Simulation summary

At the rev-vdW-DF2 level, the elementary step CH3CHCHC* + * → CH2CHCHC* + H* on Ru(10-11) shows a length of the breaking C-H bond in the transition state of 1.48 Å, a ν_imag of the transition state (magnitude, slab frozen) of 826 cm^-1, a net Bader charge of the adsorbate at the transition state of -0.73 e and an E_ZPE(TS) − E_ZPE(IS) of -0.15 eV.
At the rev-vdW-DF2 level, the reaction C2H2* + O* → CHC* + OH* on Mo(110) shows a length of the breaking C-H bond in the transition state of 1.52 Å, a H-O bond length in the transition state (forming bond) of 1.25 Å, a ν_imag of the transition state (magnitude, slab frozen) of 1583 cm^-1, a net Bader charge of the adsorbate at the transition state of -2.05 e and an E_ZPE(TS) − E_ZPE(IS) of -0.14 eV.